First-principles data

PBEsol on r2SCAN+rVV10 geometries predicts that Pb-substituted rutile TiO<sub>2</sub> (8-f.u. supercell, 2 Pb_Ti, 2 oxygen vacancies) (most stable ordering identified (Cm), optimized at zero stress, undistorted rutile axes labeled so that a ≤ b) (remark: this method missed its lab check; the rutile cell is probably only metastable; the rutile cell is partly reconstructed) has an optical permittivity along a of 6.99, an optical permittivity along b of 6.99 and an optical permittivity along c of 6.85.

DFT-PBEsol predicts that a rutile cell of 16 TiO<sub>2</sub> formula units with 2 Ti replaced with Al and 1 O atom removed (lowest-energy configuration found, (001) film under +2% biaxial strain, space group Cm, ideal rutile axes with a ≤ b) (remark: the same calculation in PBEsol on the r2SCAN+rVV10 structure missed its lab check; the rutile cell can't hold a distortion that may lower it) has an optical permittivity along a of 5.93, an optical permittivity along b of 5.93 and an optical permittivity along c of 7.40.

PBEsol on r2SCAN+rVV10 geometries predicts that TiO<sub>2</sub> crystallized in the anatase phase ((100) film at -1% biaxial strain, space group Imma, the ideal anatase cell's axes) (remark: this method missed its lab check) has an optical permittivity along a of 6.77, an optical permittivity along b of 6.98 and an optical permittivity along c of 6.26.

DFT (LDA) gives a rutile cell of 8 TiO<sub>2</sub> formula units with 1 Ti replaced with Pb and 1 O atom removed (most stable ordering identified (Cm), optimized at zero stress, undistorted rutile axes labeled so that a ≤ b) (remark: the same calculation in PBEsol on the r2SCAN+rVV10 structure missed its lab check; the rutile cell is partly reconstructed) an optical permittivity along a of 6.82, an optical permittivity along b of 6.82 and an optical permittivity along c of 7.47.

DFT (LDA) gives rutile-structured TiO<sub>2</sub> with 2 scandium substituted for titanium and 2 interstitially incorporated hydrogen per 8 formula units (lowest-energy arrangement identified, zero stress, space group P1, ideal rutile cell setting with a ≤ b) (remark: the same calculation in PBEsol on the r2SCAN+rVV10 structure missed its lab check) an optical permittivity along a of 6.03, an optical permittivity along b of 6.05 and an optical permittivity along c of 6.75.

DFT-PBEsol predicts that anatase (TiO<sub>2</sub>)_8 containing 1 substitutional Ge at Ti positions (sp. gr. P-42m, zero applied stress, in the ideal anatase basis with b ≥ a) (remark: the same calculation in PBEsol on the r2SCAN+rVV10 structure missed its lab check) has an optical permittivity along a of 6.44, an optical permittivity along b of 6.44 and an optical permittivity along c of 6.07.

PBEsol on r2SCAN+rVV10 geometries predicts that the 12-formula-unit rutile TiO<sub>2</sub> cell containing 3 Sc in place of Ti and 1 more in interstitial positions (lowest-energy arrangement identified, zero stress, space group P1, ideal rutile cell setting with a ≤ b) (remark: this method missed its lab check; the rutile cell can't hold a distortion that may lower it) has an optical permittivity along a of 5.69, an optical permittivity along b of 6.03 and an optical permittivity along c of 6.63.

PBEsol on r2SCAN+rVV10 geometries predicts that rutile TiO<sub>2</sub> codoped with 1 Gd_Ti and 1 F_O per 8 f.u. (lowest-energy arrangement identified, zero stress, space group P1, ideal rutile cell setting with a ≤ b) (remark: this method missed its lab check) has an optical permittivity along a of 6.02, an optical permittivity along b of 6.03 and an optical permittivity along c of 6.87.

PBEsol on r2SCAN+rVV10 geometries gives rutile-phase TiO<sub>2</sub> with 4 substitutional Zr on the Ti sublattice per 8-formula-unit supercell (single quasirandom supercell with Cm symmetry at zero stress, a ≤ b along the ideal rutile axes) (remark: this method missed its lab check; its symmetry isn't settled) an optical permittivity along a of 5.90, an optical permittivity along b of 5.90 and an optical permittivity along c of 6.84.

PBEsol on r2SCAN+rVV10 geometries gives SrTiO<sub>3</sub> perovskite ((110) layer biaxially strained by 0%, R3c space group, pseudocubic a axis no longer than b) (remark: this method missed its lab check; its symmetry isn't settled) an optical permittivity along a of 6.25, an optical permittivity along b of 6.24 and an optical permittivity along c of 6.27.

DFT (LDA) predicts that rocksalt MgO ((111) film at 0% biaxial strain, space group Fm-3m, pseudocubic axes a ≤ b ≤ c) (remark: the same calculation in PBEsol on the r2SCAN+rVV10 structure missed its lab check) has an optical permittivity along a of 3.11, an optical permittivity along b of 3.11 and an optical permittivity along c of 3.11.

DFT-PBEsol predicts that the layered Ruddlesden-Popper perovskite Ca<sub>2</sub>SnO<sub>4</sub> (stress-free, space group Pbca, the ideal Ruddlesden-Popper cell's axes a ≤ b) (remark: the same calculation in PBEsol on the r2SCAN+rVV10 structure missed its lab check) has an optical permittivity along a of 3.99, an optical permittivity along b of 3.99 and an optical permittivity along c of 3.88.

DFT (LDA) predicts that rutile TiO2 with 1 Ge for Ti in 8 formula units ((101) film clamped to the lattice of SnO2, space group P1, the ideal rutile cell's axes) (remark: the same calculation in PBEsol on the r2SCAN+rVV10 structure missed its lab check) has an optical permittivity along a of 6.06, an optical permittivity along b of 6.10 and an optical permittivity along c of 7.78.

PBEsol on r2SCAN+rVV10 geometries predicts that a superlattice of alternating (001) layers of perovskite SrTiO<sub>3</sub> and LaAlO<sub>3</sub> (alternating 2 and 2 cation layers, zero stress, space group P4bm, pseudocubic axes with a ≤ b) (remark: this method missed its lab check) has an optical permittivity along a of 5.45, an optical permittivity along b of 5.45 and an optical permittivity along c of 5.20.

DFT-PBEsol gives anatase TiO2 with 4 Al for Ti and 2 O vacancies in 8 formula units (lowest arrangement found, stress-free, space group P1, the ideal anatase cell's axes a ≤ b) (remark: the same calculation in PBEsol on the r2SCAN+rVV10 structure missed its lab check; the anatase cell is probably only metastable; the anatase cell is partly reconstructed) an optical permittivity along a of 4.11, an optical permittivity along b of 4.17 and an optical permittivity along c of 4.60.

DFT (LDA) predicts that perovskite SrTiO3 with 1 Cd for Sr in 4 formula units (stress-free, space group Amm2, pseudocubic axes a ≤ b ≤ c) (remark: the same calculation in PBEsol on the r2SCAN+rVV10 structure missed its lab check) has an optical permittivity along a of 6.46, an optical permittivity along b of 6.73 and an optical permittivity along c of 6.53.

PBEsol on r2SCAN+rVV10 geometries predicts that perovskite BaSnO3 ((110) film at 0% biaxial strain, space group Pm-3m, pseudocubic axes a ≤ b) (remark: this method missed its lab check) has an optical permittivity along a of 4.95, an optical permittivity along b of 4.95 and an optical permittivity along c of 4.95.

PBEsol on r2SCAN+rVV10 geometries gives LaAlO<sub>3</sub> perovskite ((001) layer biaxially strained by 0%, C2/c space group, pseudocubic a axis no longer than b) (remark: this method missed its lab check; its symmetry isn't settled) an optical permittivity along a of 4.81, an optical permittivity along b of 4.81 and an optical permittivity along c of 4.81.

DFT (LDA) gives LaLuO<sub>3</sub> perovskite ((001) layer biaxially strained by -1%, P21/m space group, pseudocubic a axis no longer than b) (remark: the same calculation in PBEsol on the r2SCAN+rVV10 structure missed its lab check) an optical permittivity along a of 4.74, an optical permittivity along b of 4.53 and an optical permittivity along c of 4.76.

DFT (LDA) gives rutile-phase TiO<sub>2</sub> with 1 substitutional Hf on the Ti sublattice per 16-formula-unit supercell (stress-free, space group Fmmm, the ideal rutile cell's axes a ≤ b) (remark: the same calculation in PBEsol on the r2SCAN+rVV10 structure missed its lab check) an optical permittivity along a of 7.24, an optical permittivity along b of 7.24 and an optical permittivity along c of 8.57.

DFT-PBEsol predicts that CaTiO<sub>3</sub> (perovskite, 8 f.u.) with Y-for-Ti substitution (×2) and O vacancy (×1) (lowest-energy config. found, stress = 0, SG P1, pseudocubic a ≤ b ≤ c) (remark: the same calculation in PBEsol on the r2SCAN+rVV10 structure missed its lab check) has an optical permittivity along a of 5.01, an optical permittivity along b of 4.92 and an optical permittivity along c of 4.75.

DFT (LDA) predicts that perovskite SrTiO3 with 4 Ba for Sr in 8 formula units (one quasi-random cell, (001) film at -2% biaxial strain, space group P42mc, pseudocubic axes a ≤ b) (remark: the same calculation in PBEsol on the r2SCAN+rVV10 structure missed its lab check; for one orientation of the dopants) has an optical permittivity along a of 6.33, an optical permittivity along b of 6.33 and an optical permittivity along c of 5.61.

DFT (LDA) predicts that anatase (TiO<sub>2</sub>)_8 containing 1 substitutional C at Ti positions (stress-free, space group P1, the ideal anatase cell's axes a ≤ b) (remark: the same calculation in PBEsol on the r2SCAN+rVV10 structure missed its lab check) has an optical permittivity along a of 6.23, an optical permittivity along b of 5.64 and an optical permittivity along c of 5.54.

DFT (LDA) gives rutile TiO2 with 2 Y for Ti and 1 O vacancy in 12 formula units (lowest arrangement found, stress-free, space group P1, the ideal rutile cell's axes a ≤ b) (remark: the same calculation in PBEsol on the r2SCAN+rVV10 structure missed its lab check; the rutile cell can't hold a distortion that may lower it) an optical permittivity along a of 5.96, an optical permittivity along b of 5.99 and an optical permittivity along c of 6.64.

DFT (LDA) predicts that (In, Sb) co-doped rutile TiO<sub>2</sub> with 4 In and 4 Sb on Ti sites in 8 formula units (lowest-energy config. found, stress = 0, SG P-421m, ideal rutile axes a ≤ b) (remark: the same calculation in PBEsol on the r2SCAN+rVV10 structure missed its lab check; the gap is narrow, which makes responses unsure) has an optical permittivity along a of 4.57, an optical permittivity along b of 4.57 and an optical permittivity along c of 4.84.

DFT-PBEsol predicts that a perovskite CaTiO<sub>3</sub> supercell of 8 formula units with 1 Ti replaced by Mg and another 2 by Ta (lowest-energy config. found, stress = 0, SG P1, pseudocubic a ≤ b ≤ c) (remark: the same calculation in PBEsol on the r2SCAN+rVV10 structure missed its lab check) has an optical permittivity along a of 5.50, an optical permittivity along b of 5.52 and an optical permittivity along c of 5.37.

PBEsol on r2SCAN+rVV10 geometries gives MgO:Be (rock salt, 4 Be_Mg in 16 f.u.) (one special quasirandom structure, stress-free, space group P1, pseudo-cubic axes ordered a ≤ b ≤ c) (remark: this method missed its lab check) an optical permittivity along a of 3.17, an optical permittivity along b of 3.18 and an optical permittivity along c of 3.17.

DFT-PBEsol gives a perovskite cell of 8 SrTiO<sub>3</sub> units with 1 of its strontium atoms replaced by zinc (stress-free, space group Amm2, pseudocubic axes a ≤ b ≤ c) (remark: the same calculation in PBEsol on the r2SCAN+rVV10 structure missed its lab check) an optical permittivity along a of 6.17, an optical permittivity along b of 5.75 and an optical permittivity along c of 5.75.

DFT (LDA) predicts that rutile-phase TiO<sub>2</sub> with 1 substitutional Ge on the Ti sublattice per 8-formula-unit supercell ((101) film coherently strained to RuO<sub>2</sub>, space group P-1, ideal rutile axes) (remark: the same calculation in PBEsol on the r2SCAN+rVV10 structure missed its lab check) has an optical permittivity along a of 7.11, an optical permittivity along b of 6.91 and an optical permittivity along c of 8.21.

PBEsol on r2SCAN+rVV10 geometries gives anatase TiO<sub>2</sub> co-doped with 1 Mg and 2 Sb on Ti sites per 8 formula units (most stable configuration found, fully relaxed cell, P2 symmetry, ideal anatase axes with a ≤ b) (remark: this method missed its lab check) an optical permittivity along a of 5.37, an optical permittivity along b of 5.37 and an optical permittivity along c of 5.15.

DFT-PBEsol gives SrTiO<sub>3</sub> (perovskite, 4 f.u.) with Al-for-Ti substitution (×2) and O vacancy (×1) (most stable configuration found, fully relaxed, P4/mmm symmetry, pseudocubic a ≤ b ≤ c) (remark: the same calculation in PBEsol on the r2SCAN+rVV10 structure missed its lab check) an optical permittivity along a of 4.76, an optical permittivity along b of 4.76 and an optical permittivity along c of 5.02.

DFT (LDA) gives anatase TiO2 with 1 Y for Ti and 1 Ta for Ti in 8 formula units (lowest arrangement found, stress-free, space group P1, the ideal anatase cell's axes a ≤ b) (remark: the same calculation in PBEsol on the r2SCAN+rVV10 structure missed its lab check) an optical permittivity along a of 6.22, an optical permittivity along b of 6.08 and an optical permittivity along c of 5.49.